Simulation summary

ωB97M-V//ωB97X-D3(BJ) run on formation of [TaCl4]⁻ together with rearranged [NC4H8]⁺ by electron impact on TaCl4(NC4H8)(g), ligand: pyrrolidino (remark: not checked against measurements; a ground state's spin is unsure) finished: reaction threshold energy from thermochemistry at 0 K = 6.51 eV
ωB97M-V//ωB97X-D3(BJ) run on the gas-phase dissociative ionization e⁻ + Zr(CH2tBu)Cl3 → ZrCl3⁺ + CH2tBu + 2 e⁻ (remark: not checked against measurements) finished: reaction threshold energy from thermochemistry at 0 K = 10.79 eV
B2GP-PLYP-D3(BJ)//ωB97X-D3(BJ) run on the gas-phase dissociative electron attachment e⁻ + SnH3(OiPr) → SnH2(OiPr)⁻ + H (remark: not checked against measurements) finished: reaction threshold energy from thermochemistry at 0 K = 0.87 eV
r2SCAN-D4//ωB97X-D3(BJ) run on gas-phase dissociative ionization e⁻ + Htriaz → CH3CHNNNHCH(CH3)2 + CH3⁺ + 2 e⁻, parent molecule: 1,3-diisopropyltriazene finished: reaction threshold energy from thermochemistry at 0 K = 12.74 eV
PBE0-D3(BJ)//ωB97X-D3(BJ) run on gas-phase dissociative electron attachment e⁻ + ZnMe(NSi2H6) → Zn(NSi2H6)⁻ + CH3 (remark: not checked against measurements) finished: reaction threshold energy from thermochemistry at 0 K = 1.11 eV
ωB97M-V//ωB97X-D3(BJ) run on ReBr⁻ + Br dissociation channel of electron attachment to an isolated ReBr2 molecule (remark: not checked against measurements) finished: reaction threshold energy from thermochemistry at 0 K = 1.97 eV
ωB97M-V//ωB97X-D3(BJ) run on gas-phase EI fragmentation NbF2 + e⁻ → [NbF]⁺ + F + 2e⁻ (remark: not checked against measurements) finished: reaction threshold energy from thermochemistry at 0 K = 13.79 eV
CCSD(T)//ωB97X-D3(BJ) run on dissociation of an isolated TaO2H molecule into Ta(O)H and O⁻ upon capture of a free electron (remark: not checked against measurements; a ground state's spin is unsure) finished: reaction threshold energy from thermochemistry at 0 K = 5.92 eV
B2GP-PLYP-D3(BJ)//ωB97X-D3(BJ) run on the gas-phase ion-pair formation e⁻ + SiMe2(OEt)2 → SiMe2(OEt)⁺ + OEt⁻ + e⁻ (remark: not checked against measurements) finished: reaction threshold energy from thermochemistry at 0 K = 9.39 eV
B2GP-PLYP-D3(BJ)//ωB97X-D3(BJ) run on gas-phase ion-pair formation e⁻ + Mo(C2Me2)(CO)4 → Mo(C2Me2)(CO)3⁻ + CO⁺ + e⁻, C2Me2: 2-butyne (remark: not checked against measurements) finished: reaction threshold energy from thermochemistry at 0 K = 14.01 eV
CCSD(T)//ωB97X-D3(BJ) run on process BCl2(OSiH3)(g) + e⁻ → BCl(OSiH3)(g) + Cl⁺(g) + 2e⁻ (remark: not checked against measurements) finished: reaction threshold energy from thermochemistry at 0 K = 18.00 eV
PBE0-D3(BJ)//ωB97X-D3(BJ) run on gas-phase dissociative electron attachment e⁻ + FeCpCl(CO)2 → FeCp(CO)2⁻ + Cl (remark: not checked against measurements; the double hybrid and the other functionals disagree) finished: reaction threshold energy from thermochemistry at 0 K = 1.75 eV